Calculated properties

crystal & space group & system & theory & remark & lowest zone-centre optic mode frequency (negative when imaginary) [cm⁻¹] \\
\hline
trigonal Ta₂Ba₃NaO₉ & P-3m1 & - & MACE-MPA-0 (machine-learned potential) & - & 53.10 \\
orthorhombic GaHg₅Mn₂ & Pbam & - & PET-OMat-S (machine-learned potential) & not the ground state & 13.58 \\
C4H8N10O8 & P-1 & at 1 GPa & PET-OMat-S+D3(BJ) (machine-learned potential) & - & 73.10 \\
HfAu4Hg & C2/m & - & PBEsol & - & 63.58 \\
tetragonal TiTaSi & P4/nmm & - & MACE-MPA-0 (machine-learned potential) & - & 117.2 \\
orthorhombic PtNiRuTa & Pmmm & - & BEEF-vdW & - & 98.87 \\
hexagonal GaAuO₂ & P6₃/mmc & at the lattice parameters of AgGaO₂ & MACE-MPA-0 (machine-learned potential) & - & 50.37 \\
rhombohedral InSc₂SbO₆ & R3 & - & SevenNet-0 (machine-learned potential) & - & 84.69 \\